{"formula": "PdCo4Si10", "sg": "I4/mmm, tetragonal", "xc": "DFT (PBE)", "energy of formation [eV per atom]": -0.43}
{"formula": "TaNbO5", "sg": "Pmc2_1, orthorhombic", "xc": "DFT (PBE)", "mean electron mass [electron masses]": 0.79}
{"formula": "Ni8GeSi7", "sg": "Cm", "xc": "DFT (PBE)", "density of states within about 0.4 eV of the Fermi level [states/eV per atom]": 0.277}
{"formula": "LaPt2Si2", "sg": "I4/mmm, tetragonal", "xc": "DFT (PBEsol)", "density of states within about 0.2 eV of the Fermi level [states/eV per atom]": 0.608}
{"formula": "Zr5TiN6", "sg": "Pmmm, orthorhombic", "case": "-3% (001) biaxial strain, out-of-plane dimension fixed", "xc": "DFT (PBEsol)", "density of states within about 0.4 eV of the Fermi level [states/eV per atom]": 0.319, "energy relative to the unstrained cell [meV/atom]": 45.61, "mean in-plane stress, positive in tension [GPa]": -22.67}
{"formula": "In4P2AsSb", "sg": "Pmm2", "xc": "SevenNet-l3i5 (machine-learned potential)", "energy of formation [eV per atom]": -0.20}
{"formula": "PtZrSSe3", "case": "nanosheet, in-plane ε_xx = ε_yy = -1.5%", "xc": "DFT (PBEsol)", "remark": "doubtful", "electron affinity [eV]": 4.76}
{"formula": "Al2PAs", "sg": "R3m, rhombohedral", "xc": "SevenNet-l3i5 (machine-learned potential)", "volume [Å³ per atom]": 22.0}
{"formula": "FePt2Cu", "sg": "Pmmm, orthorhombic", "case": "under uniaxial strain of -2% in the [010] direction", "xc": "DFT (PBEsol)", "longest distance from Fe to its first shell of neighbours [Å]": 2.729, "mean transverse strain [%]": 0.817}
{"formula": "VCoSi", "sg": "F-43m, cubic", "xc": "GW (G0W0@PBE)", "calculated smallest direct gap [eV]": 1.698}
{"formula": "Al4PAs2Sb", "sg": "Cm, monoclinic", "xc": "PBEsol+D3(BJ)+SOC", "calculated band gap [eV]": 0.69}
{"formula": "2H-Ge", "case": "shear strain of +2.4% between the [11-20] and [0001] directions", "xc": "AM05", "lowest optical phonon at the zone centre (negative if imaginary) [cm⁻¹]": 44.16}
{"formula": "Ir3Co", "sg": "Cmmm, orthorhombic", "xc": "DFT (PBEsol)", "calculated band gap [eV]": 0.00}
{"formula": "HfNb4C2N3", "sg": "R-3m, rhombohedral", "xc": "DFT (PBEsol)", "remark": "doubtful: it includes the strain energy of another functional's geometry", "energy of formation [eV per atom]": -1.06}
{"formula": "SrSnO2", "sg": "P4mm, tetragonal", "xc": "HSE06@PBE", "calculated band gap [eV]": 1.33}
{"formula": "half-Heusler LiZnN", "case": "+1.6% (110) biaxial strain, out-of-plane dimension fixed", "xc": "PBE+D3", "remark": "without LO-TO splitting", "top optical phonon [cm⁻¹]": 506}
{"formula": "SrPb3", "sg": "Pm-3m", "case": "-3% biaxial strain in the (001) plane", "xc": "LAK", "mean in-plane stress, positive in tension [GPa]": -1.525}
{"formula": "Ba2FeSnO6", "sg": "Cmmm, orthorhombic", "xc": "DFT (PBE)", "remark": "doubtful", "spin polarisation near the Fermi level [%]": -7.87}
{"formula": "SnSiGe2", "sg": "P3m1, trigonal", "case": "uniaxial ε_[11-20] = +2.4%, ε_⊥ = 0", "xc": "DFT (PBE)", "lowest optical phonon at the zone centre (negative if imaginary) [cm⁻¹]": 41.06}
{"formula": "AgInAsCl", "sg": "I2_12_12_1, orthorhombic", "case": "-1% equibiaxial strain in (001)", "xc": "optB88-vdW", "energy relative to the unstrained cell [meV/atom]": 0.554, "mean in-plane stress, positive in tension [GPa]": -0.317}
{"formula": "TiO2", "sg": "P3_221, trigonal", "expt.": "TiO2 (phase not stated): density 4.26 g/cm³", "xc": "DFT (PBEsol)", "lattice constant a [Å]": 5.712, "lattice constant c [Å]": 6.273, "density [g/cm³]": 2.245, "mean distance to the nearest neighbour [Å]": 1.808}
{"formula": "Cd4TeSe2S", "sg": "P-42m, tetragonal", "xc": "DFT (PBEsol)", "volume [Å³ per atom]": 28.7}
{"formula": "ZrTiN2", "sg": "P4/mmm, tetragonal", "xc": "DFT (r2SCAN)", "density of states within about 0.2 eV of the Fermi level [states/eV per atom]": 0.411, "mean Fermi velocity [10⁵ m/s]": 7.440}
{"formula": "InGa3Te4", "sg": "P3m1, trigonal", "xc": "PBE+D3(BJ)", "energy of formation [eV per atom]": -0.28}
{"formula": "Zn2Sc3AlO8", "sg": "R-3m", "xc": "DFT (PBEsol)", "hole mass (harmonic mean over directions) [m_e]": 0.932}
{"formula": "GaB4N5", "sg": "R3m, rhombohedral", "xc": "GFN1-xTB (tight binding)", "volume [Å³ per atom]": 7.0}
{"formula": "Ni3Au", "sg": "Imm2, orthorhombic", "case": "+1.5% equibiaxial strain in (010)", "xc": "MACE-MPA-0 (machine-learned potential)", "energy relative to the unstrained cell [meV/atom]": 5.495, "mean in-plane stress, positive in tension [GPa]": 4.403}
{"formula": "NiCo2Te4", "sg": "Fd-3m, cubic", "xc": "DFT (r2SCAN)", "calculated band gap [eV]": 0.00}
{"formula": "TiMo5", "sg": "P2/m, monoclinic", "xc": "DFT (PBEsol)", "density of states within about 0.2 eV of the Fermi level [states/eV per atom]": 0.604}
{"formula": "Sc3AlO6", "sg": "R3, rhombohedral", "xc": "hybrid DFT (HSE06)", "calculated smallest direct gap [eV]": 6.333}
{"formula": "Sc2In2GaN5", "sg": "R3m, rhombohedral", "case": "under uniaxial strain of +3% in the [0001] direction", "xc": "hybrid DFT (HSE06)", "calculated smallest direct gap [eV]": 2.303}
{"formula": "RbGd2Ag3Te5", "sg": "Cmcm, orthorhombic", "xc": "PBE+U", "net moment [μB per atom]": 0.00}